DFT results

1. Pd$_8$SbAs$_2$ in C2/m: r2SCAN meta-GGA permittivity at 633 nm (ε1) -5.5, permittivity at 633 nm (ε2) 17
2. La$_2$Rh$_3$InAs$_4$ in P$\bar{4}$m2: r2SCAN meta-GGA electrons per atom (filled shells, In 5s) 1.0, band centre from the Fermi level (filled shells, In 5s) -6.83 eV, electrons per atom (filled shells, In 5p) 1.9, electrons per atom (filled shells, As 4s) 1.5, band centre from the Fermi level (filled shells, As 4s) -11.84 eV, electrons per atom (filled shells, As 4p) 3.4
3. Ba$_2$ZnSi in Amm2: r2SCAN meta-GGA electrons per atom (filled shells, Ba 5p) 6.0, band centre from the Fermi level (filled shells, Ba 5p) -14.02 eV, electrons per atom (filled shells, Zn 3d) 10, band centre from the Fermi level (filled shells, Zn 3d) -7.17 eV, electrons per atom (filled shells, Si 3p) 4.3, band centre from the Fermi level (filled shells, Si 3p) -1.35 eV
4. Cu$_2$ZrTeSeS in C2/m: r2SCAN meta-GGA hole mass (along b) 0.11 m_e, hole mass (at 5° from c) 0.57 m_e, hole mass (at 5° from the normal to the bc plane) 3.6 m_e